Computed values

We ran DFT (PBEsol) on a neutral vanadium vacancy defect in FeVO4 [#74] (24 atoms per supercell) and found that its average displacement of first-nearest-neighbor atoms away from the defect site is 0.214 Å and its largest displacement of a host atom is 0.298 Å.